Simulation summary

With PBEsol on rescaled r2SCAN geometries, we obtain for the W-H pair (W on Cu's site and interstitial H) in Cu [Fm-3m] (108-site supercell, 1.81 Å apart, sharing 3 host neighbours, H beside 3 Cu) (remark: not checked against measurements; may not be converged with the k-mesh) a binding energy (positive if they attract) of -0.083 eV.